Calculated properties

| crystal | system | method | remark | N 1s binding energy (referenced to the vacuum level of the adsorbate-free surface, calibrated to one measured line) [eV] |
|---|---|---|---|---|
| hydroxylated monoclinic HfO2 (-111) facet with 2.3 terminal OH and 2.3 μ-OH groups per nm² | N atom (bonded to 2 C and Sn; N-C 1.44 to 1.45 Å, N-Sn 2.08 Å) of intact adsorbed Sn(NMe2)4, coverage 0.76 per nm² | PBEsol ΔSCF on r2SCAN+rVV10 geometries | its lab check passed, but had no case like this; at best metastable, as a reacted form is lower | 402.50 |
| α-cristobalite SiO2(101) surface with 4.9 F atoms per nm² | N atom (bonded to 2 C and Zr; one of 3 alike) of intact adsorbed Zr(NMe2)4, coverage 0.61 per nm² | r2SCAN ΔSCF on r2SCAN+rVV10 geometries | its lab check passed, but had no case like this; at best metastable, as a reacted form is lower | 403.53 |